We ran r2SCAN on YGa3 (space group Pm-3m) and found that its relative mass increase Δm/m0 for the first Al uptake step is 36.2 %.
When the junction between AlₓGa₁₋ₓN (x = 0.25) and InₓGa₁₋ₓN (x = 0.1875) grown on GaN(101̄0) is calculated with HSE06 with spin–orbit coupling, the CBO (In₀.₁₈₇₅Ga₀.₈₁₂₅N relative to Al₀.₂₅Ga₀.₇₅N) is -0.728 eV and the calculated Eg(Al₀.₂₅Ga₀.₇₅N) is 3.62 eV.
We ran r²SCAN+rVV10 with HSE06 band edges on cubic Ca₃BiN (100)/ferroelectric orthorhombic ZrO₂ (100) and found that its VBO (Ca₃BiN relative to ZrO₂) is 4.76 eV and its CBO (Ca₃BiN relative to ZrO₂) is -0.0332 eV.
We ran r²SCAN+rVV10 on cubic V₃Sn (100) on cubic C (100) and found that its shortest nearest-neighbor distance across the interface is 2.20 Å and its interfacial dipole is -1.36 eV.
When the (110) Ta₄Ga₂N surface (space group P4/mmm, #123) is calculated with r2SCAN, the surface formation energy is 1.79 J m⁻².
We ran r²SCAN+rVV10 with HSE06 band edges on cubic NaCl (100)/hexagonal BaAgSb (112̄0) and found that its VBO (NaCl relative to BaAgSb) is -4.93 eV and its CBO (NaCl relative to BaAgSb) is 1.40 eV.
We ran r²SCAN+rVV10 on fcc Co (111) on fcc Cu (111) and found that its interface separation energy is 4.17 J m⁻², its shortest nearest-neighbor distance across the interface is 2.52 Å and its work function of Co minus that of Cu is 0.169 eV.
When TiIr₅Si (space group P4/mmm, #123) (partner: Cu(001)) is calculated with r2SCAN, the W_adh with Cu(001) (DFT, r²SCAN) is 3.50 J m⁻² and the r2SCAN wetting ratio with Cu(001) is 1.00.
We ran r²SCAN+rVV10 on rutile RuO₂ (110) on hexagonal Ru (101̄0), fit 3 and found that its interface separation energy is 2.85 J m⁻², its shortest nearest-neighbor distance across the interface is 1.82 Å and its work function of RuO₂ minus that of Ru is 0.609 eV.
When Cr₃N₂ (space group I4/mmm, #139) (treated as non-magnetic) is calculated with r²SCAN+rVV10, the cell volume per atom is 8.7 A^3/atom.
When cubic TmAu (110) on cubic BaSnO₃ (110) is calculated with r²SCAN+rVV10, the shortest nearest-neighbor distance across the interface is 2.03 Å and the interfacial dipole is -0.940 eV.
When Fm-3m MgO(100) on P42/nmc HfO2(001) is calculated with r²SCAN+rVV10, the interface separation energy is 0.632 J m⁻², the shortest nearest-neighbor distance across the interface is 2.07 Å and the interfacial dipole is -0.759 eV.